Compound	Space group	System	Functional	Remark	Result
Fe6PtPdNi2	P4mm	Cr substituting for Fe (site 3 of 6), 16.7% Cr	MVS	-	electronic DOS in a window of about ±0.4 eV centered on the Fermi energy 0.780 states/eV per atom; degree of spin polarisation around E_F -24.94 %; total spin moment m_s of the cell 19.7 μ_B; largest on-site spin moment 3.107 μ_B
CoPt5	Amm2, #38	Ni substituting for Pt (site 3 of 5), on 1 of 30 sublattice sites	r2SCAN	-	electronic DOS in a window of about ±0.4 eV centered on the Fermi energy 1.024 states/eV per atom; degree of spin polarisation around E_F -27.05 %; total spin moment m_s of the cell 23.25 μ_B; largest on-site spin moment 2.283 μ_B
nickel monoboride	Cmcm, #63	neutral He interstitial defect, 24-atom host supercell	LAK	-	electronic DOS in a window of about ±0.4 eV centered on the Fermi energy 0.282 states/eV per atom
NbNiAl2	P4/mmm, #123	Si substituting for Al, on 1 of 16 sublattice sites	LDA	-	electronic DOS in a window of about ±0.4 eV centered on the Fermi energy 0.402 states/eV per atom
MnCo2Ga3	P4/mmm, #123	neutral Mn vacancy defect, 24-atom host supercell	r2SCAN	doubtful	electronic DOS in a window of about ±0.4 eV centered on the Fermi energy 0.447 states/eV per atom; degree of spin polarisation around E_F -16.24 %; total spin moment m_s of the cell 8.131 μ_B; largest on-site spin moment 3.466 μ_B
BaPdSn	P2_13, #198	neutral H interstitial defect, 24-atom host supercell	r2SCAN	-	electronic DOS in a window of about ±0.4 eV centered on the Fermi energy 0.381 states/eV per atom
Y9Sn3PTe5	C2, #5	distant dopant pair	r2SCAN+SOC	-	electronic DOS in a window of about ±0.4 eV centered on the Fermi energy 0.264 states/eV per atom
Nb3WS8	R-3m, #166	-	SCAN+rVV10	-	electronic DOS in a window of about ±0.4 eV centered on the Fermi energy 0.495 states/eV per atom